DFT results

We ran HSE on BaBiLi [P63/mmc] and found that its calculated band gap is 1.1 eV.
When BaGa5 [P6/mmm] is calculated with MACE-MPA-0 (machine-learned potential), the energy of formation is -0.3 eV/atom.
When C2Hf3N3Zr2 [C2/m] is calculated with DFT-LDA, the density of states within about 0.4 eV of the Fermi level is 0.227 states/eV per atom.
When Al2BaMgSi(100) [Imm2] (9.0 Å thick layer) is calculated with HISS, the calculated band gap is 0.0 eV.